Within r2SCAN, an O vacancy with added NH near the a-SiO$_{2}$/a-InGaZnO$_{4}$ interface (within non-crystalline SiO$_{2}$, 5.6 Å from interface no. 1) (remark: one site in one model; one charge is only metastable; the same calculation in HSE06 missed its lab check) is found to have an E(+2/+1) − E$_{V}$, with E$_{V}$ of amorphous InGaZnO$_{4}$ of -0.23 eV.